Calculated properties

film of Pbcm CaNb₂O₄(010) on Pca2₁ HfO₂(210) | r²SCAN+rVV10 with HSE06 band edges | valence offset (film less substrate) 3.55 eV | conduction offset (film less substrate) -0.401 eV
film of P2₁/c Mg₃P₂O₈(011) on P2/c ZnWO₄(110) | r²SCAN+rVV10 with HSE06 band edges | valence offset (film less substrate) 0.0222 eV | conduction offset (film less substrate) 2.92 eV
Fd-3m MgAl2O4(110) on P21/c Ca3WO6(10-1) | r²SCAN+rVV10 with HSE06 band edges | valence offset (film less substrate) 0.161 eV | conduction offset (film less substrate) 2.81 eV
film of F4̄3m ZnTe(110) on P4₃2₁2 ZnP₂(001) | r²SCAN+rVV10 with HSE06 band edges | valence offset (film less substrate) 0.151 eV | conduction offset (film less substrate) 0.0603 eV
film of Cmc2₁ Mg₂PN₃(100) on P2₁2₁2₁ BaSiO₃(001) | r²SCAN+rVV10 with HSE06 band edges | valence offset (film less substrate) 2.37 eV | conduction offset (film less substrate) 1.06 eV
I4/mcm Ba3TiS5(001) on I4/mmm Sr2ZnN2(001) | r²SCAN+rVV10 with HSE06 band edges | valence offset (film less substrate) -1.48 eV | conduction offset (film less substrate) -0.901 eV
film of Fm3̄m RbI(100) on P4̄m2 Ga₂AsP(100) [zincblende (110)] | r²SCAN+rVV10 with HSE06 band edges | valence offset (film less substrate) -1.26 eV | conduction offset (film less substrate) 1.58 eV
film of R3̄m RbErS₂(0001) on F4̄3m InP(111)B, coincidence cell 2 | r²SCAN+rVV10 with HSE06 band edges (remark: 4f levels left out) | valence offset (film less substrate) -0.920 eV | conduction offset (film less substrate) 0.860 eV